osmium (No. 194), dissolved Ir / r2SCAN meta-GGA (remark: this method missed its lab check on differences between solutes) / equilibrium activation energy for diffusion by the vacancy mechanism, relative to its most stable site 6.33 eV
tungsten (No. 223), dissolved Ge / r2SCAN meta-GGA (remark: this method missed its lab check on differences between solutes) / equilibrium activation energy for diffusion by the vacancy mechanism, relative to its most stable site 6.28 eV
molybdenum (No. 229), dissolved K / RPBE on r2SCAN geometries (remark: the same calculation in r2SCAN missed its lab check on differences between solutes) / equilibrium activation energy for diffusion by the vacancy mechanism, relative to its most stable site 3.51 eV
titanium (No. 194), dissolved Os / PBEsol on r2SCAN geometries (remark: the same calculation in r2SCAN missed its lab check on differences between solutes; this route is in doubt) / equilibrium activation energy for diffusion by the vacancy mechanism, relative to its most stable site 2.83 eV
gold (No. 225), dissolved Ir / RPBE on r2SCAN geometries (remark: the same calculation in r2SCAN missed its lab check on differences between solutes) / equilibrium activation energy for diffusion by the vacancy mechanism, relative to its most stable site 1.70 eV
zirconium (No. 194), dissolved Y / r2SCAN meta-GGA (remark: this method missed its lab check on differences between solutes) / equilibrium activation energy for diffusion by the vacancy mechanism, relative to its most stable site 2.89 eV
iridium (No. 225), dissolved Bi / RPBE on r2SCAN geometries (remark: the same calculation in r2SCAN missed its lab check on differences between solutes) / equilibrium activation energy for diffusion by the vacancy mechanism, relative to its most stable site 3.16 eV
niobium metal (No. 229), dissolved Ca / r2SCAN meta-GGA (remark: this method missed its lab check on differences between solutes) / equilibrium activation energy for diffusion by the vacancy mechanism, relative to its most stable site 2.72 eV
rhenium (No. 194), dissolved V / RPBE on r2SCAN geometries (remark: the same calculation in r2SCAN missed its lab check on differences between solutes) / equilibrium activation energy for diffusion by the vacancy mechanism, relative to its most stable site 4.45 eV
hafnium (No. 194), dissolved Rh / RPBE on r2SCAN geometries (remark: the same calculation in r2SCAN missed its lab check on differences between solutes) / equilibrium activation energy for diffusion by the vacancy mechanism, relative to its most stable site 2.81 eV